formula; case; theory; ground-state Bader charge of C [e]; Bader charge on C in the core-hole state, including the charge of the hole [e]; adsorbate's uptake of Bader electrons in response to core ionisation (overstates the charge transfer)
α-cristobalite SiO2(101) with 4.9 single silanols per nm²; "C atom (in a molecule with no bond to the surface; bonded to N and 2 C; C-N 1.36 Å, C-C 1.40 to 1.41 Å) of intact adsorbed benzotriazole, coverage 0.61 per nm²"; r2SCAN on r2SCAN+rVV10 geometries; 0.29; -0.79; 0.07